Computed values

Calculations on triclinic GeVSe₃ (P1̄, No. 2) with r²SCAN+rVV10 yield a number of 4s electrons per germanium atom in filled states of 1.3, a VBM-referenced center of mass of the occupied Ge 4s partial DOS of -9.26 eV, a number of 4p electrons per germanium atom in filled states of 2.4, a number of 3d electrons per vanadium atom in filled states of 3.6, a VBM-referenced center of mass of the occupied V 3d partial DOS of -1.45 eV and a number of 4p electrons per selenium atom in filled states of 4.5.

Calculations on Zr2Rh2In (P4/mbm) with r2SCAN yield a number of 5p electrons per indium atom in filled states of 2.3 and an EF-referenced center of mass of the occupied In 5p partial DOS of -2.79 eV.

Calculations on orthorhombic Tb₅CoSb₂ (Pnma, No. 62) with r²SCAN+rVV10 yield a number of 5d electrons per terbium atom in filled states of 2.2, an EF-referenced center of mass of the occupied Tb 5d partial DOS of -1.93 eV, a number of 3d electrons per cobalt atom in filled states of 7.9, an EF-referenced center of mass of the occupied Co 3d partial DOS of -1.77 eV, a number of 5s electrons per antimony atom in filled states of 1.5 and an EF-referenced center of mass of the occupied Sb 5s partial DOS of -9.87 eV.

Calculations on triclinic C₂₄H₄₀O₆ (P1̄, No. 2) with r²SCAN+rVV10 yield a number of 2p electrons per carbon atom in filled states of 2.9, a VBM-referenced center of mass of the occupied C 2p partial DOS of -4.33 eV, a number of 1s electrons per hydrogen atom in filled states of 0.7, a VBM-referenced center of mass of the occupied H 1s partial DOS of -4.73 eV, a number of 2p electrons per oxygen atom in filled states of 4.6 and a VBM-referenced center of mass of the occupied O 2p partial DOS of -3.84 eV.

With r2SCAN, we obtain for rhombohedral Mg₂Pd₄AuTe (R3̄m, No. 166) a number of 5p electrons per tellurium atom in filled states of 4.3 and an EF-referenced center of mass of the occupied Te 5p partial DOS of -5.00 eV.

With r2SCAN, we obtain for hexagonal Ti₆CoGa₂ (P6̄2m, No. 189) a number of 4p electrons per gallium atom in filled states of 2.7 and an EF-referenced center of mass of the occupied Ga 4p partial DOS of -2.24 eV.

With r²SCAN+rVV10, we obtain for hexagonal Fr₂KAs (P6₃/mmc, No. 194) a number of 3p electrons per potassium atom in filled states of 6.0, a VBM-referenced center of mass of the occupied K 3p partial DOS of -14.93 eV, a number of 4s electrons per arsenic atom in filled states of 1.8, a VBM-referenced center of mass of the occupied As 4s partial DOS of -8.42 eV, a number of 4p electrons per arsenic atom in filled states of 4.7 and a VBM-referenced center of mass of the occupied As 4p partial DOS of -0.35 eV.

Calculations on Ti2CrGe6 (C222) with r2SCAN yield a number of 3d electrons per titanium atom in filled states of 3.1, an EF-referenced center of mass of the occupied Ti 3d partial DOS of -1.75 eV, a number of 3d electrons per chromium atom in filled states of 5.1, an EF-referenced center of mass of the occupied Cr 3d partial DOS of -2.02 eV, a number of 4s electrons per germanium atom in filled states of 1.4 and an EF-referenced center of mass of the occupied Ge 4s partial DOS of -8.50 eV.

Calculations on hexagonal YbRu₃B₂ (P6/mmm, No. 191) with r2SCAN yield a number of 5d electrons per ytterbium atom in filled states of 1.9, an EF-referenced center of mass of the occupied Yb 5d partial DOS of -2.76 eV, a number of 4f electrons per ytterbium atom in filled states of 13.5, an EF-referenced center of mass of the occupied Yb 4f partial DOS of -0.79 eV, a number of 4d electrons per ruthenium atom in filled states of 7.2 and an EF-referenced center of mass of the occupied Ru 4d partial DOS of -2.59 eV.

Calculations on Hf2Co2Ga (Immm) with r2SCAN yield a number of 4p electrons per gallium atom in filled states of 2.6 and an EF-referenced center of mass of the occupied Ga 4p partial DOS of -3.32 eV.

With r2SCAN, we obtain for hexagonal La₅AuGe₃ (P6̄2m, No. 189) a number of 5d electrons per lanthanum atom in filled states of 2.1, an EF-referenced center of mass of the occupied La 5d partial DOS of -1.94 eV, a number of 4f electrons per lanthanum atom in filled states of 0.2, an EF-referenced center of mass of the occupied La 4f partial DOS of -1.44 eV, a number of 5d electrons per gold atom in filled states of 9.6 and an EF-referenced center of mass of the occupied Au 5d partial DOS of -5.10 eV.

Calculations on monoclinic Sr₂Ir₂GaSn₃ (Cm, No. 8) with r2SCAN yield a number of 5d electrons per iridium atom in filled states of 8.3, an EF-referenced center of mass of the occupied Ir 5d partial DOS of -2.52 eV, a number of 4s electrons per gallium atom in filled states of 1.3, an EF-referenced center of mass of the occupied Ga 4s partial DOS of -6.41 eV, a number of 4p electrons per gallium atom in filled states of 2.3 and an EF-referenced center of mass of the occupied Ga 4p partial DOS of -2.91 eV.

With r²SCAN+U, we obtain for monoclinic Na₂LaPuO₆ (P2₁/c, No. 14) a number of 5d electrons per lanthanum atom in filled states of 1.1, a VBM-referenced center of mass of the occupied La 5d partial DOS of -2.26 eV, a number of 4f electrons per lanthanum atom in filled states of 0.2, a VBM-referenced center of mass of the occupied La 4f partial DOS of -1.25 eV, a number of 6d electrons per plutonium atom in filled states of 1.7 and a VBM-referenced center of mass of the occupied Pu 6d partial DOS of -2.96 eV.

With r2SCAN, we obtain for tetragonal LaPd₆In (P4/mmm, No. 123) a number of 5d electrons per lanthanum atom in filled states of 2.2, an EF-referenced center of mass of the occupied La 5d partial DOS of -2.69 eV, a number of 4f electrons per lanthanum atom in filled states of 0.3, an EF-referenced center of mass of the occupied La 4f partial DOS of -2.19 eV, a number of 4d electrons per palladium atom in filled states of 9.3 and an EF-referenced center of mass of the occupied Pd 4d partial DOS of -2.41 eV.

Calculations on CsFePO4·6H2O (Imm2) with r²SCAN+U yield a number of 3p electrons per phosphorus atom in filled states of 1.1, a VBM-referenced center of mass of the occupied P 3p partial DOS of -6.31 eV, a number of 2p electrons per oxygen atom in filled states of 5.1 and a VBM-referenced center of mass of the occupied O 2p partial DOS of -5.07 eV.

With r²SCAN+U, we obtain for monoclinic CoPdP₂O₇ (C2, No. 5) a number of 3d electrons per cobalt atom in filled states of 7.1, a VBM-referenced center of mass of the occupied Co 3d partial DOS of -2.89 eV, a number of 4d electrons per palladium atom in filled states of 8.6, a VBM-referenced center of mass of the occupied Pd 4d partial DOS of -1.35 eV, a number of 3p electrons per phosphorus atom in filled states of 1.1 and a VBM-referenced center of mass of the occupied P 3p partial DOS of -6.79 eV.